{"compound": "rhombohedral F2 K1 Tl1", "space_group": "#166", "method": "PBEsol", "Debye temperature derived from elastic moduli [K]": 193.0}
{"compound": "Sr2Ru4Ge2AsP", "space_group": "Amm2", "system": "+2% biaxial strain in the (100) plane", "method": "HSE06", "strain-induced change in total energy [meV/atom]": 8.679, "mean in-plane normal stress in the tension-positive convention [GPa]": 3.569}
{"compound": "rhombohedral Cs2 N2 S1", "space_group": "#166", "method": "MS2", "calculated Eg [eV]": 1.37}
{"compound": "trigonal As3 Ga2 In4 P3", "space_group": "#156", "system": "pressurized to 1 GPa", "method": "HSE06", "remark": "without LO-TO splitting", "highest-frequency Γ mode without LO–TO splitting [cm^-1]": 375}
{"compound": "rhombohedral Fe3 Ni1 Ta2", "space_group": "#166", "method": "HSE06", "density of states N(E) averaged over approximately EF ± 0.4 eV [states/eV per atom]": 0.668, "near-EF spin polarization [%]": 11.58, "maximum atom-resolved spin moment [μ_B]": 3.183}
{"compound": "Ba2RuZnO6", "space_group": "Fm-3m", "system": "+1% uniaxial strain along [111]", "method": "LDA", "remark": "not the ground state", "density of states N(E) averaged over approximately EF ± 0.2 eV [states/eV per atom]": 0.597, "near-EF spin polarization [%]": 65.17, "maximum atom-resolved spin moment [μ_B]": 1.065}
{"compound": "tetragonal Hf1 La1 O1 Y2", "space_group": "#123", "method": "SCAN", "heat of formation [eV atom⁻¹]": -1.18}
{"compound": "Mg2PbSiBi4", "space_group": "I-4", "method": "HSE06", "calculated Eg [eV]": 0.00}
{"compound": "NaCl-type gallium telluride", "method": "r²SCAN", "density of states N(E) averaged over approximately EF ± 0.2 eV [states/eV per atom]": 0.393, "Fermi velocity averaged over the Fermi surface [10⁵ m/s]": 11.47}
{"compound": "Sc4CS3", "space_group": "Cmmm", "method": "r²SCAN", "density of states N(E) averaged over approximately EF ± 0.2 eV [states/eV per atom]": 0.311}
{"compound": "SnSi5P8", "space_group": "Pm", "method": "PET-MAD-S 1.6 (machine-learned potential)", "remark": "without LO-TO splitting", "highest-frequency Γ mode without LO–TO splitting [cm^-1]": 562}
{"compound": "kawazulite (Bi2Te2Se)", "system": "uniaxially strained by +3% along [1-100]", "method": "HSE06+D3(BJ)", "calculated lowest direct bandgap [eV]": 0.226, "strain-induced change in total energy [meV/atom]": 5.181, "σ (uniaxial, tension positive) [GPa]": 1.836, "experiment": "Bi2Te2Se (R-3m): band gap = 0.3 eV (n-type)"}